1. breaking of the silicon-silicon bond in Si(SiH₃)(OH)₂-SiH₃ (a molecular model of silicon) by the OH⁻ ion in water, 1 further explicit water, etchant at 1 mol/L, associative path: ωB97M-V/C-PCM//B3LYP-D4 (remark: this method missed its lab check; with so few waters the separated reactants lie too high, so the etchant seems too reactive) Gibbs free energy change from the separated reactants to the product complex at 25 °C -147.9 kJ/mol